Computed values

sample 5 of the contact of amorphous Ti0.50Si0.50 on silicon with Si replaced by B at plane 3, site 1 (4 Si neighbours); DFT-r2SCAN; volume increase due to the dopant -10.4 Å3; remaining energy difference once the dopant is removed 0.00055 eV; absolute residual volume change after dopant removal 0.096 Å3
C_Si at the a-Ti0.62(Si,Ge)0.38/Si0.5Ge0.5 contact (sample 1, plane 2, site 1, neighbours: 2 Ge, 2 Si); DFT-r2SCAN; volume increase due to the dopant -14.4 Å3; remaining energy difference once the dopant is removed 0.00061 eV; absolute residual volume change after dopant removal 0.14 Å3